Simulation summary

Compound, Symmetry, Functional, Result
VFeZn, P3m1, r2SCAN, small-sphere absorption in water over the 400–700 nm range 12 μm²/μm³; small-sphere absorption in water over the 700–1350 nm range 4.5 μm²/μm³
Cu5O13TlV3, P-1, r2SCAN, formation energy -1.62 eV per atom
Cl6RbTlW, P-31c, r2SCAN+U+rVV10, theoretical bandgap energy 1.59 eV
F6LiNaPd, P42nm, r2SCAN shifted to the HSE06 gap, photon energy hν at the 1 per micron onset of direct absorption 4.55 eV; theoretical absorption onset relative to the band gap 0.21 eV; photon energy hν at the 10 per micron onset of direct absorption 4.74 eV; coefficient of direct absorption for 589 nm light 0.00 per μm; photovoltaic efficiency limit of a 0.5 μm film from direct optical transitions 0.0 %
MgRh2Sc4Zn, R-3m, r2SCAN, small-sphere absorption in water over the 400–700 nm range 17 μm²/μm³; small-sphere absorption in water over the 700–1350 nm range 9.8 μm²/μm³
CaAsO2Br, P21/m, r2SCAN, electron effective mass along b 0.40 m_e; effective electron mass at 5° to the [10−1] direction 1.5 m_e; effective electron mass at 8° to the [101] direction 16 m_e
Pd4PtSn, Cmmm, r2SCAN, imaginary part of the interband dielectric function at 0.5 eV 89; imaginary part of the interband dielectric function at 0.75 eV 50; imaginary part of the interband dielectric function at 1 eV 44; imaginary part of the interband dielectric function at 1.25 eV 39; imaginary part of the interband dielectric function at 1.5 eV 30; imaginary part of the interband dielectric function at 2 eV 20
O4RhScZn, Imma, r2SCAN, elastic tensor component C44 55.8 GPa; elastic tensor component C55 60.5 GPa; elastic tensor component C66 57.6 GPa